Computed values

At the HISS level, a near-interface V_O for SiO$_2$ on polar 4H-SiC faces, model 3 (depth 1.1 Å in a-SiO$_2$ from interface 1, on Si-face 4H-SiC (0001), site with 2 Si bonds) (remark: one site in one model; one charge is only metastable; the same calculation in HSE06 missed its lab check) shows a 0/-1 CTL referenced to the 4H-SiC VBM of 3.96 eV.